Computed values

Q: What does r2SCAN on r2SCAN+rVV10 geometries give for a surface O atom (bonded to H and 2 Zr, and to Ti of the adsorbate; 0.1 Å above the adsorbate-free surface's top heavy atom) beside the adsorbed product of the step O-H* + Ti(OiPr)4 → O-Ti(OiPr)3* + iPrOH on (001)-oriented monoclinic ZrO2 after surface hydroxylation (7.5 × 10¹⁴ OH/cm² in bridging sites) (coverage 0.93 × 10¹⁴ cm⁻²) (remark: the product may have lower forms)?
A: The Q_Bader of O (ground state) is -1.35 e and the Bader charge of O with the core hole (hole charge included) is -0.86 e.

Q: What does r2SCAN on r2SCAN+rVV10 geometries give for a surface O atom (bonded to 2 Hf, and to Al of the adsorbate; 0.1 Å below the adsorbate-free surface's top heavy atom) beside intact adsorbed AlMe2(OiPr) on clean monoclinic HfO2(001) surface (coverage 0.95 × 10¹⁴ cm⁻²) (remark: the surface is metastable, as it has a lower form; at best metastable, as a reacted form is lower; a bond of the surface opens)?
A: The Q_Bader of O (ground state) is -1.45 e and the Bader charge of O with the core hole (hole charge included) is -0.86 e.

Task: estimate the DFT (r2SCAN) result for an added oxygen atom in amorphous Hf41Si11N48 (in one cell, at the highest saddle of the easiest endless path, with nearby atoms Si 1.61, Hf 2.38, Hf 2.43, Hf 2.52 Å away) (remark: a learned potential made the glass).
Answer: O net atomic charge (Bader partitioning) -1.57 e, partial atomic volume Ω_O (rough estimate) 3.5 Å^3 and Δr_max over all host atoms (found for Si) 0.49 Å

Task: estimate the r2SCAN on r2SCAN+rVV10 geometries result for an O atom (in C4H10AlO3; bonded to O and C; accepting an H bond from O) of the adsorbed product of the step O-AlEt2* + O3 → O-AlEt(CH2CH2-OOOH)* (earlier: AlEt3 monomer binds at O-H and loses Et as C2H6) on α-cristobalite SiO2(101) slab with single (Q3) silanols at a coverage of 4.9 nm⁻² (coverage 0.61 × 10¹⁴ cm⁻²) (remark: the product may have lower forms).
Answer: Q_Bader of O (ground state) -0.57 e

Q: What does r2SCAN on r2SCAN+rVV10 geometries give for a surface O atom (bonded to H and Pt; 0.9 Å above the adsorbate-free surface's top heavy atom) beside the adsorbed product of the step Ru(dmbd)(CO)3 → C9H9O3Ru* + H* (Ru(dmbd)(CO)3 dissociates at a C-H bond of one of the diene's methyls; dmbd = 2,3-dimethylbutadiene) on Pt(111) with one fcc-bound O atom per four top-layer Pt atoms (2×2 periodicity) (coverage 0.94 × 10¹⁴ cm⁻²) (remark: the program warned about the relaxation's electronic state; the product may have lower forms)?
A: The Q_Bader of O (ground state) is -1.01 e and the Bader charge of O with the core hole (hole charge included) is -0.77 e.

Task: estimate the DFT (r2SCAN) result for an O atom (bonded to 3 Hf at 2.01 to 2.20 Å; 3.1 Å from the defect's centre; 4.3 Å into the amorphous HfO2 from the electrode's outer plane) at interstitial N (2.2 Å into the amorphous HfO2 from the electrode's outer plane) in a stack of TiN(001)/amorphous HfO2/TiN(001) (remark: one small model of the interface; the stack has a lower, rebuilt form; includes a wider rearrangement of the stack).
Answer: topological (Bader) charge of O in the ground state -1.31 e and electron gain Δn at the core-hole site (bands within ~1 eV of E_F) 0.00

Q: What does DFT (r2SCAN) give for C on O's site next to Y on Zr's site in HfZrO4 (space group Pc) (polar orthorhombic phase, Hf and Zr in alternate (001) planes, charge +1, on the O site with 2 Zr at 2.04 to 2.16 Å and 1 Hf at 2.13 Å)?
A: The net Bader charge of one oxygen atom located 3.8 Å from the centre of the defect is -1.34 e, the net Bader charge of one oxygen atom located 4.4 Å from the centre of the defect is -1.34 e and the net Bader charge of one oxygen atom located 4.9 Å from the centre of the defect is -1.32 e.

Q: What does r2SCAN on r2SCAN+rVV10 geometries give for an O atom (bonded to C and Ir; one of 3 alike) of intact adsorbed Ir(acac)3 on bare Ir(111) (coverage 0.63 per nm²)?
A: The Q_Bader of O (ground state) is -1.10 e and the max–min spread in initial-state O 1s chemical shifts among like atoms is 0.34 eV.

Task: estimate the DFT (r2SCAN) result for Li substituting for Ga neighboring Hf substituting for Ga in monoclinic Ga2O3 (charge -1, on the Ga site with 6 O at 1.94 to 2.07 Å, atom: O with 1 Ga at 1.81 Å, 1 Hf at 1.94 Å and 1 Li at 2.13 Å, 1.9 Å from the defect).
Answer: QTAIM atomic charge of O in the ground state -1.28 e and defect-induced change in the Bader charge on oxygen 0.02 e

Task: estimate the DFT (r2SCAN) result for Ga on Mg's site next to Sc on Mg's site in MgO (space group Fm-3m) (charge 0).
Answer: avg. Bader charge (2 O sites, 1.8 Å from defect center) -1.58 e, avg. Bader charge (4 Mg sites, 2.6 Å from defect center) 1.68 e, avg. Bader charge (2 O sites, 2.6 Å from defect center) -1.61 e, avg. Bader charge (2 O sites, 2.7 Å from defect center) -1.63 e, avg. Bader charge (2 O sites, 3.3 Å from defect center) -1.61 e and avg. Bader charge (2 O sites, 3.4 Å from defect center) -1.63 e

Task: estimate the r2SCAN on r2SCAN+rVV10 geometries result for a surface O atom (bonded to H and Zn, and to B of the adsorbate; donating an H bond to O; level with the adsorbate-free surface's top heavy atom) beside the adsorbed product of the step O-H* + BCl3 → O-BCl2* + HCl on ZnO(10-10) (wurtzite), hydroxylated, with 3.0 terminal OH/nm², 3.0 bridging OH/nm² and 3.0 H2O/nm² (coverage 0.75 × 10¹⁴ cm⁻²) (remark: the product may have lower forms).
Answer: Q_Bader of O (ground state) -1.43 e and Bader charge of O with the core hole (hole charge included) -0.87 e

Q: What does r2SCAN on r2SCAN+rVV10 geometries give for a surface O atom (bonded to 3 Cu, and to Si of the adsorbate; 0.1 Å above the adsorbate-free surface's top heavy atom) beside reacted Si(nPr)Cl3 (split into C3H7Cl2Si (on Cu and O) and Cl (on Cu)) on bare Cu2O(111) surface (coverage 0.81 × 10¹⁴ cm⁻²) (remark: another termination may be more stable; the surface is metastable, as it has a lower form; includes a rearrangement of the slab; other products may be lower)?
A: The Q_Bader of O (ground state) is -1.43 e and the Bader charge of O with the core hole (hole charge included) is -0.90 e.